Simulation summary

[DFT-PBEsol] Mg₅Pt₆In [Immm]: compression modulus = 145 GPa
[DFT-r2SCAN] CaWO4 [I41/a]: compression modulus = 85 GPa [experiment: bulk modulus = 77.28 GPa (tetragonal, 295 K, Hill average of measured adiabatic single-crystal elastic constants)]
[DFT-PBEsol] BaPdIn [C2/m]: compression modulus = 35 GPa
[DFT-PBEsol] Zr₂ZnN [Cmcm]: compression modulus = 153 GPa
[PET-OMat-S (machine-learned potential)] Ba3Sr3Ca [P63/m]: compression modulus = 10 GPa
[SevenNet-l3i5 (machine-learned potential)] Al₈N₄As₃P [Cm]: compression modulus = 90 GPa
[PET-OMat-S (machine-learned potential)] CsRbTe₃ [Cmc2₁]: compression modulus = 11 GPa
[DFT-PBEsol] La3Bi7 [Cmmm]: compression modulus = 56 GPa